formula & case & functional & remark & result \\
\hline
pristine cobalt (0001) substrate & surface Co atom (bonded to 9 Co, and to C of the adsorbate; level with the adsorbate-free surface's top heavy atom; one of 2 alike) beside intact adsorbed Mo(C6H6)2, at a coverage of 1.19/nm² & r²SCAN ΔSCF on r²SCAN+rVV10 geometries & its lab check passed, but had no case like this; partly dissociated, with a bond stretched by over 18%; its calibration, in a metal, may not carry over; about the mean of a spin-split line & core-level Co 2p3/2 binding energy (from the Fermi level, calibrated to one measured line) 778.32 eV \\
bare CoSi2(111), ending in a Si-Co-Si trilayer & surface Co atom (bonded to 7 Si, and to Ga of the adsorbate; 0.6 Å below the adsorbate-free surface's top heavy atom) beside reacted GaCl3 (split into Cl2Ga (on Co and Si) and Cl (on Co and Si)), coverage 0.91 per nm² & r²SCAN ΔSCF on r²SCAN+rVV10 geometries & its lab check passed, but had no case like this; its calibration, in a metal, may not carry over; other products may be lower & core-level Co 2p3/2 binding energy (from the Fermi level, calibrated to one measured line) 778.50 eV \\
pristine tungsten (110) substrate & Co atom (in C11H10Co2O5; bonded to 4 C and Co, and to 2 W of the surface) of the adsorbed product of the step CCTBA → CO* + C11H10Co2O5* (CCTBA dissociates at its Co-C bond), at a coverage of 0.88/nm² & RPBE ΔSCF on r²SCAN+rVV10 geometries & its lab check passed, but had no case like this; its calibration, in a metal, may not carry over; the product may have lower forms; less sure for a transition metal in a compound & core-level Co 2p3/2 binding energy (from the Fermi level, calibrated to one measured line) 778.94 eV \\
bare Ge(100), with buckled dimers (p(2×2)) & Co atom (bonded to 5 C and Co, and to Ge of the surface) of intact adsorbed dicobalt hexacarbonyl tert-butylacetylene, coverage 0.78 per nm² & r²SCAN ΔSCF on r²SCAN+rVV10 geometries & its lab check passed, but had no case like this; partly dissociated, with a bond stretched by over 18%; its calibration, in a metal, may not carry over; less sure for a transition metal in a compound & core-level Co 2p3/2 binding energy (from the vacuum level of the adsorbate-free surface, calibrated to one measured line) 785.06 eV \\
pristine copper (111) substrate & Co atom (in C11H10Co2O5; bonded to 5 C, and to Cu of the surface) of the adsorbed product of the step CCTBA → CO* + C11H10Co2O5* (CCTBA dissociates at its Co-C bond), at a coverage of 1.14/nm² & RPBE ΔSCF on r²SCAN+rVV10 geometries & its lab check passed, but had no case like this; its calibration, in a metal, may not carry over; the product may have lower forms; less sure for a transition metal in a compound & core-level Co 2p3/2 binding energy (from the Fermi level, calibrated to one measured line) 779.58 eV \\
clean (-111) face of HfO$_{2}$ in the monoclinic phase & Co atom (in C12H10Co2O6; bonded to 6 C and Co) of reacted dicobalt hexacarbonyl tert-butylacetylene (rearranged), at a coverage of 0.76/nm² & r²SCAN ΔSCF on r²SCAN+rVV10 geometries & its lab check passed, but had no case like this; its calibration, in a metal, may not carry over; other products may be lower; less sure, as electrons probably drifted into a level that the hole pulls down; less sure for a transition metal in a compound & core-level Co 2p3/2 binding energy (from the vacuum level of the adsorbate-free surface, calibrated to one measured line) 786.68 eV \\
pristine iridium (111) substrate & Co atom (in C11H10Co2O5; bonded to 5 C and Co) of the adsorbed product of the step CCTBA → CO* + C11H10Co2O5* (CCTBA dissociates at its Co-C bond), at a coverage of 0.98/nm² & r²SCAN ΔSCF on r²SCAN+rVV10 geometries & its lab check passed, but had no case like this; its calibration, in a metal, may not carry over; the product may have lower forms; a charge-transfer final state, so the main line may lie higher; less sure for a transition metal in a compound & core-level Co 2p3/2 binding energy (from the Fermi level, calibrated to one measured line) 779.65 eV \\
clean MgO(100) & Co atom (bonded to 7 C) of intact adsorbed CoCp(CO)2, at a coverage of 0.71/nm² & HSE06 ΔSCF on r²SCAN+rVV10 geometries & its lab check passed, but had no case like this; its calibration, in a metal, may not carry over; less sure, as electrons probably drifted into a level that the hole pulls down; less sure for a transition metal in a compound & core-level Co 2p3/2 binding energy (from the vacuum level of the adsorbate-free surface, calibrated to one measured line) 786.19 eV \\
pristine aluminum (111) substrate & Co atom (in C6H5CoO; bonded to 6 C, and to 3 Al of the surface) of the adsorbed product of the step CoCp(CO)2 → Co(C5H5)(CO)* + CO*, at a coverage of 0.91/nm² & PBEsol ΔSCF on r²SCAN+rVV10 geometries & its lab check passed, but had no case like this; its calibration, in a metal, may not carry over; the product may have lower forms; less sure for a transition metal in a compound & core-level Co 2p3/2 binding energy (from the Fermi level, calibrated to one measured line) 779.18 eV \\
clean AlN(10-10) & Co atom (bonded to 7 C, and to Al of the surface) of intact adsorbed CoCp(CO)2, at a coverage of 1.08/nm² & PBEsol ΔSCF on r²SCAN+rVV10 geometries & its lab check passed, but had no case like this; its calibration, in a metal, may not carry over; less sure for a transition metal in a compound & core-level Co 2p3/2 binding energy (from the vacuum level of the adsorbate-free surface, calibrated to one measured line) 785.50 eV \\